Calculated properties

Crystal, Case, Method, Nearest surface Ir distance from adsorbate O [angstrom], Longest O-C bond length in the adsorbate [angstrom], Intramolecular C–H bond length of the adsorbed species [angstrom], Intramolecular O–H bond length of the adsorbed species [angstrom]
HCOOH adsorbed on Ir(111) precovered with 11.6 F per nm², 1.03 nm² cell, rev-vdW-DF2, 2.11, 1.27, 1.10, 1.02